{"compound": "LuMoN3", "space_group": "Ama2", "method": "HSE06", "calculated minimum vertical band gap [eV]": 2.476, "hole effective mass mh* harmonically averaged over directions [m_0]": 0.778, "median energy of optical transitions [eV]": 6.066}
{"compound": "C4H5N3Se", "space_group": "P-1", "method": "r²SCAN+D3(BJ)", "calculated minimum vertical band gap [eV]": 3.730}
{"compound": "KInC2O6", "space_group": "R-3", "method": "MN15", "calculated minimum vertical band gap [eV]": 8.212, "median energy of optical transitions [eV]": 16.31}
{"compound": "CdSbSe2Cl", "space_group": "C2/m", "system": "in the unit cell of CdSbS2Cl", "method": "LDA", "calculated minimum vertical band gap [eV]": 1.233}
{"compound": "wurtzite ZnSe", "space_group": "P63mc", "system": "-2.25% uniaxial strain along [1-100]", "measured": "unstrained ZnSe (wurtzite, P63mc): band gap 2.83 eV (300 K, direct)", "method": "r2SCAN", "calculated minimum vertical band gap [eV]": 1.850}
{"compound": "TaLaBa2O6", "space_group": "R-3", "system": "under uniaxial strain of +1.5% in the [1-100] direction", "method": "RS-DDH", "calculated minimum vertical band gap [eV]": 5.636}
{"compound": "ordered GeSe0.5Te0.5", "space_group": "Pmn2_1", "method": "evGW0@r²SCAN", "calculated minimum vertical band gap [eV]": 1.019}
{"compound": "Te2Se", "space_group": "R3m", "system": "+2.4% (0001) biaxial strain", "method": "M05-2X", "calculated minimum vertical band gap [eV]": 2.561}